Computed values

NbWO4 (P2_1/c, No. 14) (at a pressure of 6 GPa) was studied in DFT-PBE, where its longest distance from Nb to its first shell of neighbours equals 2.098 Å and its change in volume equals -2.155 %.
Within DFT (LDA), w-BN (P6_3mc, No. 186) (-0.75% (0001) biaxial strain) is found to have a mean electron effective mass of 0.41 m_e.
GeIn2S2Te2 (I-4m2, No. 119) was studied in vdW-DF-cx, where its density of states within about 0.2 eV of the Fermi level equals 0.331 states/eV per atom.
Within DFT-PBEsol, KMoS2 (P-1, No. 2) (uniaxial strain ε = +2% along [100]) is found to have a calculated smallest direct gap of 0.811 eV.
Within DFT-PBE, MgZn3O4 (Pc, No. 7) is found to have a density of 4.788 g/cm³, a mean distance to the nearest neighbour of 1.993 Å, a lattice constant a of 5.659 Å, a lattice constant b of 6.530 Å, a lattice constant c of 5.668 Å and a β of the conventional cell of 109.6 °.
WMoO6 (Pm, No. 6) was studied in rev-vdW-DF2, where its volume equals 12.7 Å³/atom.
Si5CGe4 (R3m, No. 160) ((0001) plane strained biaxially by +3%, remaining dimensions unchanged) was studied in SevenNet-0 (machine-learned potential), where its energy relative to the unstrained cell equals 13.54 meV/atom and its mean in-plane stress, positive in tension equals 3.645 GPa.
Within DFT-PBEsol, CaSrTi2O6 (Amm2, No. 38) is found to have a lowest optical phonon at the zone centre (negative if imaginary) of -36.57 cm⁻¹, a mean electronic relative permittivity of 5.947 and a long-wavelength refractive index (mean over directions) of 2.439.
LuPO4 (P21/c) was studied in DFT-PBE (remark: doubtful: it includes the strain energy of another functional's geometry), where its energy relative to the P6222 structure equals 23.50 meV/atom.
Measurements on Mg2SiO4 (forsterite, olivine, Pnma) find a band gap of 8.8 eV (approximate). Mg2SiO4 (P-3m1, No. 164) was studied in HSE06@PBE, where its calculated smallest direct gap equals 6.599 eV.
VNbO4 (Cmmm) (-2.4% uniaxial strain along [100]) was studied in SevenNet-0 (machine-learned potential), where its volume equals 11.5 Å³/atom.
A 2D sheet of SnGeS2Se2 (uniaxial ε = +1% along the shortest lattice translation) was studied in HSE06@PBE, where its calculated band gap equals 0.94 eV.